r²SCAN + spin-orbit coupling gives hole-type charge carriers in AuSb₂S₂ (space group No. 11) (remark: The undoped crystal's own electrons and holes change the coefficient by 10 μV/K or more up to 10²¹ per cm³ at 300 K, up to 10²¹ at 600 K and up to 10²¹ at 900 K, and the second set's often at heavier doping and lower temperature too. Those values hang on the overlap, and on giving electrons and holes the same relaxation time. r2SCAN can close a real gap. HSE06 gives these bands no gap) a thermoelectric power (TEP) at 300 K with doping of 1e+18 per cubic centimetre of 2 μV K⁻¹, a thermoelectric power (TEP) at 300 K with doping of 1e+19 per cubic centimetre of 2 μV K⁻¹ and a thermoelectric power (TEP) at 300 K with doping of 1e+20 per cubic centimetre of 2 μV K⁻¹.
HSE06 + spin-orbit coupling predicts that hole-type charge carriers in YZnSn (space group No. 194) has a thermoelectric power (TEP) at 300 K with doping of 1e+21 per cubic centimetre of -3 μV K⁻¹.
HSE06 + spin-orbit coupling gives holes in Ag3SbSe4 (space group I-42m) a thermoelectric power (TEP) at 300 K with doping of 1e+18 per cubic centimetre of 502 μV K⁻¹, a thermoelectric power (TEP) at 300 K with doping of 1e+19 per cubic centimetre of 307 μV K⁻¹, a thermoelectric power (TEP) at 300 K with doping of 1e+20 per cubic centimetre of 139 μV K⁻¹ and a thermoelectric power (TEP) at 300 K with doping of 1e+21 per cubic centimetre of 57 μV K⁻¹.
r²SCAN + spin-orbit coupling gives free carriers (electrons) in Sn₅Se₇ (space group No. 12) (remark: The undoped crystal's own electrons and holes change the coefficient by 10 μV/K or more up to 10²¹ per cm³ at 300 K, up to 10²¹ at 600 K and up to 10²¹ at 900 K, and the second set's often at heavier doping and lower temperature too. Those values, of which some even have their sign reversed, hang on the overlap, and on giving electrons and holes the same relaxation time. r2SCAN can close a real gap. HSE06 gives these bands no gap) a thermoelectric power (TEP) at 300 K with doping of 1e+19 per cubic centimetre of -6 μV K⁻¹.
r²SCAN + spin-orbit coupling predicts that holes in PbBi4Te7 (space group P-3m1) (remark: The undoped crystal's own electrons and holes change the coefficient by 10 μV/K or more up to 10¹⁹ per cm³ at 300 K, up to 10²⁰ at 600 K and up to 10²⁰ at 900 K, and the second set's often at heavier doping and lower temperature too. Those values hang on the gap, and on giving electrons and holes the same relaxation time. r2SCAN usually makes a gap too narrow. HSE06 gives these bands a gap of 0.07 eV) has a thermoelectric power (TEP) at 300 K with doping of 1e+21 per cubic centimetre of 21 μV K⁻¹.
r²SCAN + spin-orbit coupling predicts that free carriers (electrons) in LuTe₃ (lutetium tritelluride) (space group No. 63) (remark: The undoped crystal's own electrons and holes change the coefficient by 10 μV/K or more up to 10²¹ per cm³ at 300 K, up to 10²¹ at 600 K and up to 10²¹ at 900 K, and the second set's often at heavier doping and lower temperature too. Those values hang on the overlap, and on giving electrons and holes the same relaxation time. r2SCAN can close a real gap) has a thermoelectric power (TEP) at 300 K with doping of 1e+20 per cubic centimetre of -3 μV K⁻¹.
HSE06 + spin-orbit coupling predicts that holes in Cu2CdSiSe2S2 (space group Fmm2) has a thermoelectric power (TEP) at 300 K with doping of 1e+18 per cubic centimetre of 550 μV K⁻¹, a thermoelectric power (TEP) at 300 K with doping of 1e+19 per cubic centimetre of 358 μV K⁻¹, a thermoelectric power (TEP) at 300 K with doping of 1e+20 per cubic centimetre of 203 μV K⁻¹ and a thermoelectric power (TEP) at 300 K with doping of 1e+21 per cubic centimetre of 107 μV K⁻¹.
HSE06 + spin-orbit coupling predicts that holes in Ca2SnO2S2 (space group C2/m) has a thermoelectric power (TEP) at 300 K with doping of 1e+18 per cubic centimetre of 652 μV K⁻¹, a thermoelectric power (TEP) at 300 K with doping of 1e+19 per cubic centimetre of 454 μV K⁻¹, a thermoelectric power (TEP) at 300 K with doping of 1e+20 per cubic centimetre of 258 μV K⁻¹ and a thermoelectric power (TEP) at 300 K with doping of 1e+21 per cubic centimetre of 91 μV K⁻¹.
HSE06 + spin-orbit coupling gives hole-type charge carriers in 2H-strontium nickelate a thermoelectric power (TEP) at 300 K with doping of 1e+18 per cubic centimetre of 695 μV K⁻¹, a thermoelectric power (TEP) at 300 K with doping of 1e+19 per cubic centimetre of 498 μV K⁻¹, a thermoelectric power (TEP) at 300 K with doping of 1e+20 per cubic centimetre of 310 μV K⁻¹ and a thermoelectric power (TEP) at 300 K with doping of 1e+21 per cubic centimetre of 173 μV K⁻¹.
r²SCAN + spin-orbit coupling gives free carriers (electrons) in As₂SeS₂ (space group No. 14) a thermoelectric power (TEP) at 300 K with doping of 1e+21 per cubic centimetre of -12 μV K⁻¹.
HSE06 + spin-orbit coupling predicts that free carriers (electrons) in LaAgTeS (space group No. 166) has a thermoelectric power (TEP) at 300 K with doping of 1e+18 per cubic centimetre of -581 μV K⁻¹, a thermoelectric power (TEP) at 300 K with doping of 1e+19 per cubic centimetre of -383 μV K⁻¹, a thermoelectric power (TEP) at 300 K with doping of 1e+20 per cubic centimetre of -188 μV K⁻¹ and a thermoelectric power (TEP) at 300 K with doping of 1e+21 per cubic centimetre of -59 μV K⁻¹.
HSE06 + spin-orbit coupling gives hole-type charge carriers in AlOCl (aluminum oxychloride) (space group No. 59) a thermoelectric power (TEP) at 300 K with doping of 1e+18 per cubic centimetre of 686 μV K⁻¹, a thermoelectric power (TEP) at 300 K with doping of 1e+19 per cubic centimetre of 488 μV K⁻¹, a thermoelectric power (TEP) at 300 K with doping of 1e+20 per cubic centimetre of 293 μV K⁻¹ and a thermoelectric power (TEP) at 300 K with doping of 1e+21 per cubic centimetre of 123 μV K⁻¹.
HSE06 + spin-orbit coupling gives electrons in Nb2FePtSn2 (space group I-42d) a thermoelectric power (TEP) at 300 K with doping of 1e+18 per cubic centimetre of -458 μV K⁻¹, a thermoelectric power (TEP) at 300 K with doping of 1e+19 per cubic centimetre of -264 μV K⁻¹, a thermoelectric power (TEP) at 300 K with doping of 1e+20 per cubic centimetre of -98 μV K⁻¹ and a thermoelectric power (TEP) at 300 K with doping of 1e+21 per cubic centimetre of -37 μV K⁻¹.
HSE06 + spin-orbit coupling predicts that holes in Y4C7 (space group P21/c) has a thermoelectric power (TEP) at 300 K with doping of 1e+21 per cubic centimetre of 37 μV K⁻¹.
DFT-HSE06 predicts that holes in CaBi2O4 (space group C2/c) has a thermoelectric power (TEP) at 300 K with doping of 1e+18 per cubic centimetre of 653 μV K⁻¹, a thermoelectric power (TEP) at 300 K with doping of 1e+19 per cubic centimetre of 455 μV K⁻¹, a thermoelectric power (TEP) at 300 K with doping of 1e+20 per cubic centimetre of 263 μV K⁻¹ and a thermoelectric power (TEP) at 300 K with doping of 1e+21 per cubic centimetre of 94 μV K⁻¹.
HSE06 + spin-orbit coupling gives hole-type charge carriers in CaRhIn₄ (space group No. 51) a thermoelectric power (TEP) at 300 K with doping of 1e+21 per cubic centimetre of 0 μV K⁻¹.
HSE06 + spin-orbit coupling predicts that electrons in Cu2AlBSe4 (space group I-4) has a thermoelectric power (TEP) at 300 K with doping of 1e+18 per cubic centimetre of -396 μV K⁻¹, a thermoelectric power (TEP) at 300 K with doping of 1e+19 per cubic centimetre of -213 μV K⁻¹, a thermoelectric power (TEP) at 300 K with doping of 1e+20 per cubic centimetre of -85 μV K⁻¹ and a thermoelectric power (TEP) at 300 K with doping of 1e+21 per cubic centimetre of -51 μV K⁻¹.
r²SCAN + spin-orbit coupling predicts that holes in K4P3 (space group Cmcm) (remark: The undoped crystal's own electrons and holes change the coefficient by 10 μV/K or more up to 10²¹ per cm³ at 300 K, up to 10²¹ at 600 K and up to 10²¹ at 900 K, and the second set's often at heavier doping and lower temperature too. Those values, of which some even have their sign reversed, hang on the overlap, and on giving electrons and holes the same relaxation time. r2SCAN can close a real gap. HSE06 gives these bands no gap) has a thermoelectric power (TEP) at 300 K with doping of 1e+18 per cubic centimetre of 2 μV K⁻¹, a thermoelectric power (TEP) at 300 K with doping of 1e+19 per cubic centimetre of 2 μV K⁻¹ and a thermoelectric power (TEP) at 300 K with doping of 1e+20 per cubic centimetre of 2 μV K⁻¹.
HSE06 + spin-orbit coupling predicts that free carriers (electrons) in BiRe₂O₆ (space group No. 15) has a thermoelectric power (TEP) at 300 K with doping of 1e+18 per cubic centimetre of -13 μV K⁻¹, a thermoelectric power (TEP) at 300 K with doping of 1e+19 per cubic centimetre of -13 μV K⁻¹ and a thermoelectric power (TEP) at 300 K with doping of 1e+21 per cubic centimetre of -8 μV K⁻¹.
HSE06 + spin-orbit coupling gives free carriers (electrons) in Ba₃Sb₂O₆ (space group No. 2) a thermoelectric power (TEP) at 300 K with doping of 1e+21 per cubic centimetre of -66 μV K⁻¹.
r²SCAN + spin-orbit coupling predicts that free carriers (electrons) in SrSnP (space group No. 129) (remark: The undoped crystal's own electrons and holes change the coefficient by 10 μV/K or more up to 10²¹ per cm³ at 300 K, up to 10²¹ at 600 K and up to 10²¹ at 900 K, and the second set's often at heavier doping and lower temperature too. Those values hang on the overlap, and on giving electrons and holes the same relaxation time. r2SCAN can close a real gap. HSE06 gives these bands no gap) has a thermoelectric power (TEP) at 300 K with doping of 1e+18 per cubic centimetre of -2 μV K⁻¹, a thermoelectric power (TEP) at 300 K with doping of 1e+19 per cubic centimetre of -2 μV K⁻¹ and a thermoelectric power (TEP) at 300 K with doping of 1e+20 per cubic centimetre of -2 μV K⁻¹.
HSE06 + spin-orbit coupling gives hole-type charge carriers in ordered Mg₀.₂Hg₀.₈S (space group No. 119) a thermoelectric power (TEP) at 300 K with doping of 1e+18 per cubic centimetre of 561 μV K⁻¹, a thermoelectric power (TEP) at 300 K with doping of 1e+19 per cubic centimetre of 364 μV K⁻¹, a thermoelectric power (TEP) at 300 K with doping of 1e+20 per cubic centimetre of 179 μV K⁻¹ and a thermoelectric power (TEP) at 300 K with doping of 1e+21 per cubic centimetre of 45 μV K⁻¹.
r²SCAN + spin-orbit coupling predicts that hole-type charge carriers in Ca₃Al₂Ge₂ (space group No. 71) (remark: The undoped crystal's own electrons and holes change the coefficient by 10 μV/K or more up to 10²¹ per cm³ at 300 K, up to 10²¹ at 600 K and up to 10²¹ at 900 K, and the second set's often at heavier doping and lower temperature too. Those values, of which some even have their sign reversed, hang on the overlap, and on giving electrons and holes the same relaxation time. r2SCAN can close a real gap. HSE06 gives these bands no gap) has a thermoelectric power (TEP) at 300 K with doping of 1e+19 per cubic centimetre of 0 μV K⁻¹.
HSE06 + spin-orbit coupling gives free carriers (electrons) in BaZnGe (space group No. 194) a thermoelectric power (TEP) at 300 K with doping of 1e+20 per cubic centimetre of -4 μV K⁻¹.